Fe(110)/BAs(110) stack by r2SCAN+rVV10 (remark: this method failed a lab check: work of separation) -> interfacial work of separation 2.82 J/m^2
P42/mnm CrO2(100) on Fm-3m InTe(100) by r2SCAN+rVV10 -> interfacial work of separation 1.31 J/m^2, shortest interfacial contact distance 2.09 angstrom, ΔΦ (CrO2 relative to InTe) 2.06 eV
KBr(100)/Ca4Sb2O(001) stack by r2SCAN+rVV10 -> interfacial work of separation 0.638 J/m^2, shortest interfacial contact distance 3.04 angstrom, interface dipole potential -1.16 eV
Mo(100)/NbC(100) stack by r2SCAN+rVV10 -> interfacial work of separation 5.63 J/m^2, shortest interfacial contact distance 2.07 angstrom, ΔΦ (Mo relative to NbC) 0.152 eV
Fm-3m Rh(110) on P42/n Zr3Ge(100) by r2SCAN+rVV10 -> interfacial work of separation 5.46 J/m^2, shortest interfacial contact distance 2.45 angstrom, ΔΦ (Rh relative to Zr3Ge) 0.685 eV
CeO2(110)/Bi2SiO5(110) stack by r2SCAN+rVV10 -> interfacial work of separation 1.66 J/m^2, shortest interfacial contact distance 2.16 angstrom, interface dipole potential -0.496 eV
P4/nmm LaOBr(001) on P63/mmc MoTe2(0001) by r2SCAN+rVV10 -> interfacial work of separation 0.239 J/m^2, shortest interfacial contact distance 3.84 angstrom, interface dipole potential -0.108 eV
Fm-3m HfC(100) on Fm-3m CoSi2(111) by r2SCAN+rVV10 -> interfacial work of separation 2.61 J/m^2, shortest interfacial contact distance 1.92 angstrom, ΔΦ (HfC relative to CoSi2) -1.01 eV
Au(111)/NdAlO3(0001) stack, lattice match 4 by r2SCAN+rVV10 (remark: this method failed a lab check: work of separation) -> interfacial work of separation 0.670 J/m^2
ZrTe3(001)/rhombohedral Al2O3(0001) stack by r2SCAN+rVV10 (remark: this method failed a lab check: work of separation) -> interfacial work of separation 0.463 J/m^2
Pt(111)/IrF3(0001) stack by r2SCAN+rVV10 (remark: this method failed a lab check: work of separation) -> interfacial work of separation 1.82 J/m^2
NbGe2(10-10)/hexagonal CdS(11-20) stack by r2SCAN+rVV10 (remark: this method failed a lab check: work of separation) -> interfacial work of separation 1.22 J/m^2
Fm-3m NaCl(100) on R-3m NaErS2(0001), fit 2 by r2SCAN+rVV10 -> interfacial work of separation 0.358 J/m^2, shortest interfacial contact distance 2.54 angstrom, interface dipole potential 1.65 eV
Im-3m Mo(111) on P63mc ZnS(0001)A [4H polytype] by r2SCAN+rVV10 (remark: this method failed a lab check: work of separation) -> interfacial work of separation 2.07 J/m^2
ScS(100)/Yb(100) stack by r2SCAN+rVV10 -> interfacial work of separation 1.55 J/m^2, shortest interfacial contact distance 2.71 angstrom
PdS2(001)/NaScO2(0001) stack by r2SCAN+rVV10 -> interfacial work of separation 0.363 J/m^2, shortest interfacial contact distance 2.80 angstrom, interface dipole potential 2.26 eV
Ta(100)/RhSi(100) stack, lattice match 2 by r2SCAN+rVV10 -> interfacial work of separation 4.31 J/m^2, shortest interfacial contact distance 2.49 angstrom, ΔΦ (Ta relative to RhSi) -0.698 eV
KCl(100)/cubic GaN(100) stack by r2SCAN+rVV10 -> interfacial work of separation 1.12 J/m^2, shortest interfacial contact distance 2.36 angstrom, interface dipole potential -1.36 eV
Fm-3m MgO(100) on R-3m RbTmS2(0001) by r2SCAN+rVV10 -> interfacial work of separation 0.131 J/m^2, shortest interfacial contact distance 3.99 angstrom, interface dipole potential 0.194 eV
ZrTe5 bilayer by r2SCAN+rVV10 (remark: this method failed a lab check: work of separation) -> work of adhesion 0.256 J/m^2
ZrTe(11-20)/Ca3GeO(110) stack by r2SCAN+rVV10 (remark: this method failed a lab check: work of separation) -> interfacial work of separation 1.72 J/m^2
P63/mmc TaS2(0001) on Fm-3m InTe(111) by r2SCAN+rVV10 -> interfacial work of separation 0.795 J/m^2, shortest interfacial contact distance 2.56 angstrom, ΔΦ (TaS2 relative to InTe) 2.02 eV
P-4m2 InGaAs2(001) [zincblende (100)] on I41/a BaMoO4(001) by r2SCAN+rVV10 -> interfacial work of separation 0.720 J/m^2, shortest interfacial contact distance 2.09 angstrom, interface dipole potential 1.29 eV
InGaZnO4(11-20)/BeSe(110) stack by r2SCAN+rVV10 -> interfacial work of separation 1.21 J/m^2, shortest interfacial contact distance 1.53 angstrom, interface dipole potential -1.71 eV
Pnma Sr3GeO(100) on P4/nmm LaOF(100) by r2SCAN+rVV10 -> interfacial work of separation 1.18 J/m^2, shortest interfacial contact distance 2.37 angstrom, interface dipole potential 0.897 eV
HfSi(110)/cubic C(100) stack, lattice match 3 by r2SCAN+rVV10 (remark: this method failed a lab check: work of separation) -> interfacial work of separation 3.08 J/m^2
baddeleyite-type HfO2(001)/Hf(0001) interface by r2SCAN+rVV10 (remark: this method failed a lab check: a work of adhesion's change between two substrates) -> interfacial work of separation 2.66 J/m^2, work of adhesion (capped at twice the metal surface energy) 2.66 J/m^2, Young–Dupré contact angle 76.9 degrees
P63mc AlN(11-20) on I4/mcm Ba3SiO5(110) by r2SCAN+rVV10 -> interfacial work of separation 1.99 J/m^2, shortest interfacial contact distance 1.80 angstrom, interface dipole potential 2.45 eV
P63mc GaN(11-20) on F-43m BN(110) by r2SCAN+rVV10 -> interfacial work of separation 0.742 J/m^2, shortest interfacial contact distance 1.56 angstrom, interface dipole potential -0.647 eV
ZrS2(0001)/TlBr(110) stack by r2SCAN+rVV10 -> interfacial work of separation 0.281 J/m^2, shortest interfacial contact distance 3.35 angstrom, interface dipole potential -0.0581 eV
Au(111)/hexagonal BN(0001) stack by r2SCAN+rVV10 (remark: this method failed a lab check: work of separation) -> interfacial work of separation 0.513 J/m^2
BaF2(111)/BaAgSb(0001) stack by r2SCAN+rVV10 -> interfacial work of separation 0.295 J/m^2, shortest interfacial contact distance 2.67 angstrom, interface dipole potential 0.161 eV